Crystal  Symmetry  System  Theory  Result
Sc₃ZnN  Pm3̄m, #221  (110) surface plane, half a plane of Sc termination above ScZnN  r2SCAN meta-GGA  mean in-plane tensile surface stress 1.4 N/m
Mg3HgSe4  Pmn21  Se on Hg's site, in the growth that favours it most  r2SCAN+rVV10 with HSE06 band edges  formation energy at the VBM for charge state +2 0.50 eV; formation energy at the VBM for charge state +1 0.87 eV; formation energy at the VBM for charge state 0 1.62 eV; formation energy at the VBM for charge state -1 3.63 eV; formation energy at the VBM for charge state -2 5.42 eV
BaAl(BO₃)F₂  P6̄2c, #190  Eu atom occupying a Ba lattice site  r2SCAN with HSE06 band edges  zero-phonon line for electron capture in charge state +1 5.48 eV; Franck-Condon shift dFC for capture of an electron by a center of charge +1 1.05 eV; average phonon energy for electron capture in charge state +1 58 meV; lower bound on the Huang–Rhys factor S for electron capture in charge state +1 18.1; classical barrier for nonradiative electron capture in the +1 charge state 4.67 eV; emission peak energy for radiative electron capture in charge state +1 4.43 eV
AgGaP₂Se₆  P3̄1c, #163  Sb atom occupying a Se lattice site  r2SCAN+rVV10 with HSE06 band edges  unpaired electron count at charge +1 0.00; unpaired electron count at charge 0 1; unpaired electron count at charge -1 0.00
BaW₂TeO₉  P2₁, #4  F atom occupying an O lattice site, Wyckoff position 2a (0.01, 0.14, 0.7)  r2SCAN with HSE06 band edges  unpaired electron count at charge +1 0.00; unpaired electron count at charge 0 1; unpaired electron count at charge -1 0.00
Mn₂Ge  P6₃/mmc, #194  (0001) surface plane, MnGe termination above Mn and, on the other side, Mn termination above MnGe and Mn  r2SCAN meta-GGA  γ_avg 1.25 J m-2; average isotropic surface stress (positive = tensile) 0.8 N/m
Lu₂WO₆  P2₁2₁2₁, #19  O self-interstitial, in the growth environment that most promotes this defect  r2SCAN with HSE06 band edges  formation energy at the VBM for charge state +2 -0.49 eV; formation energy at the VBM for charge state +1 0.75 eV; formation energy at the VBM for charge state 0 2.29 eV; formation energy at the VBM for charge state -1 5.12 eV; formation energy at the VBM for charge state -2 7.58 eV
Y₂Ni₂In  P4/mbm, #127  (201) surface plane, Ni termination above Y  r2SCAN meta-GGA  work function Φ 3.53 eV